Calculations on Th3NaPSe5 (Pmn2_1, #31) with r2SCAN+rVV10 yield a ρ of 7.35 g/cm3, an E_compound − E_competing phases of 55 meV atom⁻¹ and a cohesive energy of 5.55 eV/atom.

With r2SCAN, we obtain for skutterudite RhSb3 a ρ of 7.71 g/cm3, an E_compound − E_competing phases of -65 meV atom⁻¹ and a cohesive energy of 3.71 eV/atom. Experiment gives it a density of 7.96 g/cm³ (CoAs3 type, bracketed value, consistent with X-ray cell).

With r2SCAN, we obtain for Mn2ScO5(OH) (Cm) a ρ of 4.48 g/cm3, an E_compound − E_competing phases of -5 meV atom⁻¹ and a cohesive energy of 5.33 eV/atom.

With r2SCAN+U, we obtain for double perovskite OsCrSr2O6 (Fm-3m, #225) a ρ of 7.15 g/cm3.